Calculated properties

| crystal | symmetry | method | result |
|---|---|---|---|
| lithium calcium nickel hydride Li2CaNiH8 | P-3m1 | r2SCAN + spin-orbit coupling | energy separation of the spin-split valence bands 0.00 meV; VB spin-splitting coefficient α 0.00 eV Å; spin-splitting energy ΔE (CB) 0.00 meV; spin-splitting parameter α of the conduction band 0.00 eV Å |
| Sr-Ca-Au-Zn compound Sr2CaAu4Zn3 | P-4m2 | r²SCAN | per-atom electron population of the occupied Au(5d) states 9.8; occupied Au 5d band centre relative to EF -4.78 eV; per-atom electron population of the occupied Zn(3d) states 10; occupied Zn 3d band centre relative to EF -7.48 eV |